formula & space group & system & theory & atomic volume [A^3/atom] \\
\hline
tetragonal LaCuAl3 & I4mm & - & revPBE & 20 \\
hexagonal Hf2Mo2CN3 & P-6m2 & -1.5% [11-20] uniaxial strain & PET-MAD-S 1.6 (machine-learned potential) & 11 \\